slab model of the tetragonal ZrO<sub>2</sub> (101) surface (P42/nmc, free-standing, 6 cation layers), indexed on a 3.6 × 3.6 × 5.2 Å cell, bare, doped with 1 Ge for Zr per 45 Å² cell, dopants in the second cation layer by r²SCAN+rVV10 (remark: this method missed its lab check) => segregation energy from the film's middle (negative if favorable) -0.080 eV per Ge